DFT (r2SCAN) predicts that tetragonal Mg$_2$ScLa$_3$ in P4/mmm has a 11 component of the elastic stiffness tensor in Voigt notation of 48.2 GPa, a 12 component of the elastic stiffness tensor in Voigt notation of 28.4 GPa, a 13 component of the elastic stiffness tensor in Voigt notation of 29.6 GPa, a 33 component of the elastic stiffness tensor in Voigt notation of 40.7 GPa, a 44 component of the elastic stiffness tensor in Voigt notation of 31.9 GPa and a 66 component of the elastic stiffness tensor in Voigt notation of 34.0 GPa. r2SCAN+rVV10 gives SrCuAlTe3 in P21/m a 46 component of the elastic stiffness tensor in Voigt notation of 2.4 GPa. DFT (r2SCAN) predicts that Mg3CoPd2In3 in P-62m has a 11 component of the elastic stiffness tensor in Voigt notation of 135 GPa, a 12 component of the elastic stiffness tensor in Voigt notation of 69.2 GPa, a 13 component of the elastic stiffness tensor in Voigt notation of 56.3 GPa, a 33 component of the elastic stiffness tensor in Voigt notation of 107 GPa and a 44 component of the elastic stiffness tensor in Voigt notation of 44.4 GPa. r2SCAN+rVV10 predicts that triclinic Ge$_2$S$_5$ in P-1 has a 24 component of the elastic stiffness tensor in Voigt notation of 2.7 GPa, a 25 component of the elastic stiffness tensor in Voigt notation of 2.4 GPa, a 26 component of the elastic stiffness tensor in Voigt notation of 2.2 GPa, a 34 component of the elastic stiffness tensor in Voigt notation of -1.1 GPa, a 35 component of the elastic stiffness tensor in Voigt notation of 1.5 GPa and a 36 component of the elastic stiffness tensor in Voigt notation of -1.2 GPa. DFT (r2SCAN) gives orthorhombic V$_2$CaB$_6$ in Immm a 44 component of the elastic stiffness tensor in Voigt notation of 179 GPa, a 55 component of the elastic stiffness tensor in Voigt notation of 208 GPa and a 66 component of the elastic stiffness tensor in Voigt notation of 194 GPa. DFT (r2SCAN) predicts that Zr3Ir2CuZnAl2 in Amm2 has a 11 component of the elastic stiffness tensor in Voigt notation of 176 GPa, a 12 component of the elastic stiffness tensor in Voigt notation of 144 GPa, a 13 component of the elastic stiffness tensor in Voigt notation of 146 GPa, a 22 component of the elastic stiffness tensor in Voigt notation of 245 GPa, a 23 component of the elastic stiffness tensor in Voigt notation of 91.3 GPa and a 33 component of the elastic stiffness tensor in Voigt notation of 246 GPa. DFT (r2SCAN) predicts that orthorhombic NbGd$_3$O$_7$ in Pnma has a 11 component of the elastic stiffness tensor in Voigt notation of 264 GPa, a 12 component of the elastic stiffness tensor in Voigt notation of 119 GPa, a 13 component of the elastic stiffness tensor in Voigt notation of 69.3 GPa, a 22 component of the elastic stiffness tensor in Voigt notation of 272 GPa, a 23 component of the elastic stiffness tensor in Voigt notation of 92.6 GPa and a 33 component of the elastic stiffness tensor in Voigt notation of 164 GPa. DFT (r2SCAN) gives monoclinic neptunium(IV) selenite in P2$_1$/c a 44 component of the elastic stiffness tensor in Voigt notation of 34.8 GPa, a 55 component of the elastic stiffness tensor in Voigt notation of 21.4 GPa, a 66 component of the elastic stiffness tensor in Voigt notation of 32.0 GPa, a 15 component of the elastic stiffness tensor in Voigt notation of 9.3 GPa, a 25 component of the elastic stiffness tensor in Voigt notation of 10.2 GPa and a 35 component of the elastic stiffness tensor in Voigt notation of 5.7 GPa. DFT (r2SCAN) gives monoclinic Ag$_3$Mg$_9$Y in C2/m a 44 component of the elastic stiffness tensor in Voigt notation of 42.7 GPa, a 55 component of the elastic stiffness tensor in Voigt notation of 20.3 GPa, a 66 component of the elastic stiffness tensor in Voigt notation of 25.4 GPa, a 15 component of the elastic stiffness tensor in Voigt notation of 2.7 GPa, a 25 component of the elastic stiffness tensor in Voigt notation of -6.2 GPa and a 35 component of the elastic stiffness tensor in Voigt notation of -0.5 GPa. r2SCAN+rVV10 gives monoclinic PtSbS$_4$ in C2/m a 11 component of the elastic stiffness tensor in Voigt notation of 35.0 GPa, a 12 component of the elastic stiffness tensor in Voigt notation of 15.9 GPa, a 13 component of the elastic stiffness tensor in Voigt notation of 27.1 GPa, a 22 component of the elastic stiffness tensor in Voigt notation of 141 GPa, a 23 component of the elastic stiffness tensor in Voigt notation of 48.0 GPa and a 33 component of the elastic stiffness tensor in Voigt notation of 82.8 GPa. DFT (r2SCAN) gives Ni4PtZn in Cmmm a 11 component of the elastic stiffness tensor in Voigt notation of 280 GPa, a 12 component of the elastic stiffness tensor in Voigt notation of 166 GPa, a 13 component of the elastic stiffness tensor in Voigt notation of 172 GPa, a 22 component of the elastic stiffness tensor in Voigt notation of 255 GPa, a 23 component of the elastic stiffness tensor in Voigt notation of 166 GPa and a 33 component of the elastic stiffness tensor in Voigt notation of 275 GPa. DFT (r2SCAN) gives rhombohedral Sn$_2$Ni$_3$Mn$_3$ in R3m a 11 component of the elastic stiffness tensor in Voigt notation of 210 GPa, a 12 component of the elastic stiffness tensor in Voigt notation of 110 GPa, a 13 component of the elastic stiffness tensor in Voigt notation of 63.6 GPa, a 33 component of the elastic stiffness tensor in Voigt notation of 249 GPa, a 44 component of the elastic stiffness tensor in Voigt notation of 35.2 GPa and a 14 component of the elastic stiffness tensor in Voigt notation of -30.3 GPa.